DFT results

r²SCAN+rVV10 predicts that alpha-Sb₅O₇I has a hole density of states mass of 3.3 m_e, an effective density of valence states at 300 K of 1.5e+20 per cm³ and a distance to the next valence band of 0.00 eV. r²SCAN+rVV10 predicts that monoclinic KSrInAs₂ (No. 12) has a volume of 31.5 Å³/atom. r²SCAN+rVV10 predicts that tetragonal Sr₈ZnBi₅ (No. 82) has a sizes of spin moments (with spin-orbit coupling, Zn) of 0.24 μB and a net spin moment (with spin-orbit coupling) of 1.02 μB per formula unit. r²SCAN shifted to the HSE06 gap predicts that Sr2WO5 (C2/c) has a refractive index at 589 nm (at 3° from c) of 2.05, a refractive index at 589 nm (along b) of 2.11 and a refractive index at 589 nm (nearly perpendicular to the bc plane) of 2.12. r²SCAN predicts that rhombohedral TbCoH₆ (No. 166) (remark: 4f levels left out) has a computed least direct gap of 2.33 eV. r²SCAN gives MnZr2N3 (Immm) a states at the Fermi level per eV per atom of its element (Mn 3d) of 0.60, a states at the Fermi level per eV per atom of its element (Zr 4d) of 0.39 and a states at the Fermi level per eV per atom of its element (N 2p) of 0.073. r²SCAN gives La2Ni4GeAs3 (P-4m2) a field gradient Vzz (La) of -2.91 ×10²¹ V/m², a field gradient's asymmetry (La) of 0.59, a quadrupole coupling size (La) of 14.5 MHz, a highest NQR line (La) of 2.99 MHz, a field gradient Vzz (Ge) of -12.8 ×10²¹ V/m² and a field gradient's asymmetry (Ge) of 0.00. r²SCAN predicts that orthorhombic CuInZrTe₂S (No. 63) has an elastic constant (C11) of 81.3 GPa, an elastic constant (C12) of 20.5 GPa, an elastic constant (C13) of 15.6 GPa, an elastic constant (C22) of 51.6 GPa, an elastic constant (C23) of 14.2 GPa and an elastic constant (C33) of 113 GPa. r²SCAN gives hexagonal NaV(NH₃)O₃ (No. 173) an energy above hull of 9 meV/atom, a cohesive energy of 4.43 eV/atom and a density of 2.41 g/cm³. r²SCAN+rVV10 shifted to the HSE06 gap predicts that triclinic C₁₁H₂₃N₃OS₂ (No. 2) has a refractive index at long wavelengths of 1.73, an electronic permittivity of 3.00, a refractive index at 589 nm of 1.77, a birefringence at long wavelengths of 0.139, a birefringence at 589 nm of 0.165 and a Abbe number of 29. r²SCAN predicts that hexagonal HfCoSn (No. 189) has a states at Fermi level with spin-orbit coupling of 0.21 per eV per atom. r²SCAN+rVV10 predicts that KAu3TiSe4 (P-43m) has an electron density of states mass of 0.18 m_e, an effective density of conduction states at 300 K of 2e+18 per cm³, a distance to the next conduction band of 1.31 eV, a hole mass of 0.56 m_e, a hole density of states mass of 1.2 m_e and an effective density of valence states at 300 K of 3.4e+19 per cm³.